DFT results

Within DFT (r2SCAN), an In atom (with a share of the trapped electrons; neighbours O at 2.14, 2.14, 2.20 and 2.31 Å; nearest metal Ga at 2.78 Å; 1.9 Å from the defect) at an O vacancy (charge 0; the missing O was bonded to 1 In, 1 Ga and 1 Zn; nearest metals Ga at 1.5 Å, In at 1.9 Å, Zn at 2.2 Å, Ga at 3.3 Å and Ga at 3.4 Å) in InGaZnO4 (amorphous, low density, 4.75 g/cm³) (remark: a learned potential made the glass) is found to have a s-electron gain inside the atomic sphere vs. the same atom with no defect of 0.10.